Computed values

MoTaC2 in P63/mmc, on the lattice of MoVC2 by LDA => DOS near EF (about ±0.2 eV) 0.434 states/eV per atom
hexagonal Mg4IrPtSi2 in P-6m2 by r2SCAN => DOS near EF (about ±0.2 eV) 0.150 states/eV per atom
orthorhombic B3AlP3As in Amm2, under 1.5 GPa by r2SCAN (remark: doubtful: the gap is so narrow that the bands may be crossed or inverted) => calculated smallest valence-to-conduction band gap at the same k-point 0.411 eV
Zr4PdAg3 in P4/mmm by r2SCAN => volume 19 Å³/atom
orthorhombic GeTe2 in Fdd2, +3% biaxial strain in (001), no Poisson relaxation by DD-r²SCANH => calculated smallest valence-to-conduction band gap at the same k-point 1.669 eV
CdSc3Ag2 in P4/mmm by HSE06 => volume 21 Å³/atom
orthorhombic Nb3Fe3Ni3InGa2 in Imm2 by r²SCAN+rVV10 => volume 14 Å³/atom
tetragonal Ni2Al in I4/mmm, at the lattice parameters of Pt2Al by MACE-MPA-0 (machine-learned potential) (remark: without LO-TO splitting) => ω_max(Γ) 181 cm-1